Simulation summary

1. vanadium aluminum tin carbide V4AlSnC2 (P-6m2): r2SCAN formation energy -0.5 eV per atom
2. Hf3C2O (C2/m): r2SCAN formation energy -1.7 eV per atom
3. K2ZrI6 (R-3): HSE06+D3 formation energy -1.3 eV per atom
4. Mg8Sn8Sb15O (C2): HSEsol formation energy -0.2 eV per atom
5. MgNi2 (Fd-3m): r²SCAN+rVV10 formation energy -0.1 eV per atom; vs measured: MgNi2 (P63/mmc): formation enthalpy = -13.5 kcal/mol (298 K)
6. AgCuHgSnS4 (I-4): r2SCAN formation energy -0.3 eV per atom
7. ZnGeSbAs (Cc): r²SCAN+rVV10 formation energy -0.1 eV per atom
8. RuGe (Pm-3m): r2SCAN formation energy -0.2 eV per atom
9. Rh3Te4 (C2/m): r2SCAN formation energy -0.4 eV per atom
10. Ca2Ge3O8 (C2/m): r2SCAN formation energy -2.4 eV per atom
11. scandium nickel silicide Sc3NiSi3 (C2/m): PBEsol formation energy -0.9 eV per atom
12. Co2SiO4 (Imma): r²SCAN+U formation energy -2.1 eV per atom; vs measured: Co2SiO4 (Pnma): formation enthalpy = -336.2 kcal/mol (298 K)